DFT results

La2Ti2Si2O11 (space group C2/m) | r2SCAN | mass per unit volume: 4.71 g/cm^3 | energy relative to competing phases: 59 meV atom⁻¹ | cohesive energy (E_coh): 6.78 eV per atom
Sn4Ga8Be4As16H (space group P2) | r2SCAN | mass per unit volume: 5.18 g/cm^3 | cohesive energy (E_coh): 3.29 eV per atom | N(E_F): 0.045 per eV per atom
2H-molybdenum diselenide | r2SCAN | mass per unit volume: 6.47 g/cm^3 | energy relative to competing phases: -241 meV atom⁻¹ | cohesive energy (E_coh): 4.31 eV per atom; vs measured: density 6.9 g/cm³ (2H), cohesive energy 4.55 eV per atom (heats of formation)
CrFeCa6N6 (space group R3) | r2SCAN | mass per unit volume: 3.30 g/cm^3 | energy relative to competing phases: 26 meV atom⁻¹ | cohesive energy (E_coh): 4.53 eV per atom
Rh6TlNa11F36 (space group P3) | r2SCAN | mass per unit volume: 4.11 g/cm^3 | energy relative to competing phases: 39 meV atom⁻¹ | cohesive energy (E_coh): 3.76 eV per atom
PtNiBa2O6 (space group P21/m) | r2SCAN | mass per unit volume: 7.19 g/cm^3 | energy relative to competing phases: 8 meV atom⁻¹ | cohesive energy (E_coh): 4.99 eV per atom
Ba3B12Se2 (space group I4/mmm) | r2SCAN | mass per unit volume: 4.67 g/cm^3 | energy relative to competing phases: 23 meV atom⁻¹ | cohesive energy (E_coh): 5.77 eV per atom
Cu2ZrSe3 (space group C2/m) | r2SCAN | mass per unit volume: 5.94 g/cm^3 | energy relative to competing phases: -20 meV atom⁻¹ | cohesive energy (E_coh): 4.40 eV per atom
Mo36Se43 (space group P3) | r2SCAN | mass per unit volume: 5.91 g/cm^3 | energy relative to competing phases: 70 meV atom⁻¹ | cohesive energy (E_coh): 4.48 eV per atom | N(E_F): 0.46 per eV per atom
Zr2MgTbNaB5 (space group P-3) | r2SCAN+rVV10 | mass per unit volume: 4.62 g/cm^3 | energy relative to competing phases: 39 meV atom⁻¹ | N(E_F): 0.25 per eV per atom
millerite (nickel(II) sulfide) (space group R3m), spin polarisation off | r2SCAN | mass per unit volume: 5.54 g/cm^3 | cohesive energy (E_coh): 4.26 eV per atom | N(E_F): 0.457 per eV per atom; vs measured: NiS (millerite, R3m): density 5.5 g/cm³ (specific gravity), cohesive energy 4.12 eV per atom
dmitryivanovite (monocalcium aluminate), spin polarisation off | r2SCAN | mass per unit volume: 3.00 g/cm^3 | cohesive energy (E_coh): 6.26 eV per atom; vs measured: CaAl2O4 (P21/c): density 2.98 g/cm³
CoTaB (space group Pnma) | r2SCAN | mass per unit volume: 12.90 g/cm^3 | energy relative to competing phases: 41 meV atom⁻¹ | cohesive energy (E_coh): 6.86 eV per atom | N(E_F): 0.64 per eV per atom
Ga4NiLu (space group Cmcm) | r2SCAN | mass per unit volume: 8.71 g/cm^3 | energy relative to competing phases: -2 meV atom⁻¹ | cohesive energy (E_coh): 3.90 eV per atom | N(E_F): 0.27 per eV per atom
ZnGaAsS (space group Pmm2) | r2SCAN | mass per unit volume: 4.75 g/cm^3 | cohesive energy (E_coh): 3.23 eV per atom
Y2CaS4 (space group Fd-3m) | r2SCAN | mass per unit volume: 3.04 g/cm^3 | energy relative to competing phases: 42 meV atom⁻¹ | cohesive energy (E_coh): 5.54 eV per atom; vs measured: Y2CaS4 (Yb3S4 type, Pnma): density 3.48 g/cm³ (low-temperature modification, X-ray)
AlMg2LiS4 (space group Pmn21) | r2SCAN | mass per unit volume: 2.05 g/cm^3 | energy relative to competing phases: 11 meV atom⁻¹ | cohesive energy (E_coh): 4.12 eV per atom
Sr11O10S (space group R-3m) | r2SCAN | mass per unit volume: 4.86 g/cm^3 | energy relative to competing phases: 38 meV atom⁻¹ | cohesive energy (E_coh): 5.21 eV per atom
CsAsS3 (space group C2/m) | r2SCAN+rVV10 | mass per unit volume: 3.26 g/cm^3 | energy relative to competing phases: 7 meV atom⁻¹ | cohesive energy (E_coh): 3.26 eV per atom
AlZn6AgTe2S6 (space group Cm) | r2SCAN | mass per unit volume: 4.56 g/cm^3 | energy relative to competing phases: 63 meV atom⁻¹ | cohesive energy (E_coh): 3.14 eV per atom
Ca10O26P6 (space group P1) | r2SCAN | mass per unit volume: 3.15 g/cm^3 | energy relative to competing phases: 15 meV atom⁻¹ | cohesive energy (E_coh): 5.81 eV per atom
Na2Si25C24H15I (space group P1) | r2SCAN | mass per unit volume: 2.38 g/cm^3 | energy relative to competing phases: 44 meV atom⁻¹ | cohesive energy (E_coh): 5.30 eV per atom
BiAlF6 (space group R-3) | r2SCAN | mass per unit volume: 5.25 g/cm^3 | energy relative to competing phases: 52 meV atom⁻¹ | cohesive energy (E_coh): 4.58 eV per atom
MnRe4C3 (space group P-6m2) | r2SCAN | mass per unit volume: 16.01 g/cm^3 | energy relative to competing phases: 90 meV atom⁻¹ | cohesive energy (E_coh): 7.02 eV per atom | N(E_F): 0.27 per eV per atom
YLiS2 (space group C2/m) | r2SCAN+rVV10 | mass per unit volume: 3.29 g/cm^3 | energy relative to competing phases: 44 meV atom⁻¹ | cohesive energy (E_coh): 5.12 eV per atom
Sc2ZnSe4 (space group Fd-3m) | r2SCAN+rVV10 | mass per unit volume: 4.76 g/cm^3 | energy relative to competing phases: 14 meV atom⁻¹ | cohesive energy (E_coh): 4.62 eV per atom
ThTl2Te3 (space group P21/m) | r2SCAN+rVV10 | mass per unit volume: 7.60 g/cm^3 | energy relative to competing phases: 19 meV atom⁻¹ | cohesive energy (E_coh): 4.00 eV per atom
Nb2BiS4 (space group C2) | r2SCAN+rVV10 | mass per unit volume: 5.72 g/cm^3 | energy relative to competing phases: 0 meV atom⁻¹ | cohesive energy (E_coh): 5.17 eV per atom | N(E_F): 0.22 per eV per atom
Na2ZnP2O7 (space group P42/mnm) | r2SCAN | mass per unit volume: 3.11 g/cm^3 | energy relative to competing phases: 9 meV atom⁻¹ | cohesive energy (E_coh): 4.86 eV per atom
Ni2N (space group P4/mmm) | r2SCAN | mass per unit volume: 7.77 g/cm^3 | energy relative to competing phases: 102 meV atom⁻¹ | N(E_F): 0.67 per eV per atom
MoMn3N4 (space group P-43m) | r2SCAN | mass per unit volume: 5.37 g/cm^3 | cohesive energy (E_coh): 4.90 eV per atom
ZrHf4N4 (space group I4/m) | r2SCAN | mass per unit volume: 12.24 g/cm^3 | energy relative to competing phases: 46 meV atom⁻¹ | cohesive energy (E_coh): 7.31 eV per atom | N(E_F): 0.42 per eV per atom